Calculated properties

formula  symmetry  system  functional  remark  result
ZrSe2Cl2  C2/m, no. 12  two-dimensional (2D) nanosheet, 1-layer  DFT (LDA)  -  ionisation energy 6.09 eV
Cd6S5Se  C2  neutral S vacancy (site 1 of 3), 36-atom cell, from the pure elements  DFT-HSE06  doubtful: it includes the strain energy of another functional's geometry  E_form 3.01 eV
(11-20)-oriented CdIn4P4Se surface  R3m, no. 160  6.3 Å thick film  DFT-PBEsol  -  ionisation energy 5.26 eV
(010)-oriented In2GaP2As surface  Cm, no. 8  6.1 Å thick film  DFT-r2SCAN  -  surface energy per unit area 0.73 J/m^2
Co2Pd6Ni  Fmmm  (100) surface, 3.8 Å film  DFT-PBEsol  -  work function 5.03 eV
SrAuAs  P63/mmc, no. 194  -  r2SCAN+SOC  -  average volume per atom 24.7 Å^3/atom
Y3Ag2In  P4/mmm  (110) surface, 5.1 Å film  DFT-HSE06  -  DOS within ~0.2 eV of E_F 1.081 states/eV per atom
Ru4GeSi3  P4/mmm, no. 123  arsenic dopant on a germanium site (AsGe), 1/4 substitution  HISS  -  DOS within ~0.4 eV of E_F 0.115 states/eV per atom
Fe6Al2GaB6  C2/m, no. 12  -  MACE-MPA-0 (machine-learned potential)  -  ΔE_f -0.37 eV/atom
CaCr2B6  Immm, no. 71  molybdenum dopant on a chromium site (MoCr), 1/6 substitution  DFT-PBEsol  -  DOS within ~0.4 eV of E_F 0.413 states/eV per atom
TiIrGe  P-6m2  (11-20) surface, 4.2 Å film  DFT-HSE06  -  DOS within ~0.2 eV of E_F 0.693 states/eV per atom
(010)-oriented La2CoAg surface  P21/m, no. 11  11.1 Å thick film  DFT (LDA)  doubtful: it includes the strain energy of another functional's geometry  surface energy per unit area 1.17 J/m^2
SrSnF6  P312, no. 149  antimony dopant on a tin site (SbSn), 1/6 substitution  r2SCANh  -  calculated maximum gap around the Fermi energy 4.731 eV; calculated E_gap (HOMO-LUMO) 1.546 eV; M_tot per cell 1 Bohr magnetons; maximum spin magnetic moment on a single atom 0.244 Bohr magnetons
CdGeBr4  C2/m  sheet, 1 layer  SevenNet-0 (machine-learned potential)  doubtful: it includes the strain energy of another functional's geometry  ΔE_f -0.85 eV/atom
Co3Zn  P-6m2  (11-20) surface, 6.3 Å film  r2SCAN+rVV10  doubtful: it includes the strain energy of another functional's geometry  surface energy per unit area 2.33 J/m^2
(110)-oriented antifluorite Li2S surface  Fm-3m, no. 225  4.0 Å thick film  DFT-PBEsol  -  calculated E_gap 3.44 eV